## MgCdZn4Se6 in P3m1
r2SCAN results
cell volume per atom: 24 Å³/atom

## Sr<sub>3</sub>BaO<sub>3</sub> in Ima2
SevenNet-l3i5 (machine-learned potential) results
v<sub>t</sub> (polycrystal): 1.751 km/s
θ<sub>D</sub>^el: 193.1 K

## Na4Y2ScInTe8 in C2/m
MACE-MPA-0 (machine-learned potential) results
formation enthalpy: -1.1 eV per atom

## TiHfSr<sub>2</sub>O<sub>6</sub> in P4/mmm, external pressure of 7.5 GPa
LDA results
cell volume per atom: 12 Å³/atom

## Zn2Ge2PAs3 in P1, P1 order
HSE06 results
remark: doubtful: it includes the strain energy of another functional's geometry
relative energy E<sub>rel</sub> (reference: C2 ordering): 47.02 meV atom⁻¹

## CuGaSi2O6 in R3, +2% biaxial strain in the (0001) plane, other dimensions held
rSCAN results
remark: doubtful
hole effective mass (harmonic mean over directions): 4.468 mₑ

## AuCu<sub>2</sub>Ag<sub>5</sub> in Amm2
r2SCAN results
density: 11.19 g/cm³
mean nearest-neighbour distance: 2.698 Å
lattice constant a: 5.852 Å
unit-cell edge length b: 5.828 Å
lattice parameter c: 15.03 Å

## Ru<sub>4</sub>WTi<sub>5</sub> in P4/mmm
r2SCAN+rVV10 results
remark: doubtful: it includes the strain energy of another functional's geometry
formation enthalpy: -0.7 eV per atom

## Fe<sub>3</sub>Ta<sub>2</sub>Hf in P4/mmm
HSE06 results
net spin moment: 0.6 μB/atom

## B<sub>2</sub>NSb, isolated sheet, +2.25% in-plane biaxial strain
r2SCAN results
mean nearest-neighbour distance: 1.663 Å
distance between the outermost atomic planes: 2.664 Å
minimum distance from N to its nearest neighbors: 1.473 Å
longest center-to-vertex distance in the N coordination polyhedron: 1.484 Å

## beta-V2O5 in P21/m, +2% biaxial strain in the (001) plane
LDA (VWN) results
hole effective mass (harmonic mean over directions): 2.145 mₑ

## NiPt<sub>4</sub>Co<sub>2</sub>Fe in P2/m, (100) in-plane biaxial strain of -0.5%
PBEsol results
longest center-to-vertex distance in the Ni coordination polyhedron: 2.659 Å
ε<sub>⊥</sub> (normal to the (100) plane): 0.488 %

## NiPtOCl2 in C2/c
r2SCAN results
cell volume per atom: 18 Å³/atom

## Ni<sub>6</sub>VGe<sub>6</sub> in P6/mmm
PBEsol results
cell volume per atom: 13 Å³/atom

## Mg<sub>4</sub>Hg<sub>3</sub>CdS<sub>2</sub>Se<sub>6</sub> in Cm, +2% [010] uniaxial strain, lateral dimensions fixed
PBEsol+D3(BJ) results
hole effective mass (harmonic mean over directions): 0.231 mₑ

## IrMnZrGe in F-43m
LDA (VWN) results
remark: doubtful: the gap is so narrow that the bands may be inverted
effective mass of electrons: 1.48 mₑ